First-principles data

Calculations on InGa2AsSb2 (P3m1, no. 156) with SevenNet-0 (machine-learned potential) yield a mean atomic volume of 29.9 Å³/atom. With DFT-PBEsol, we obtain for Ge3Sn4Si (Cm) a mean atomic volume of 28.1 Å³/atom.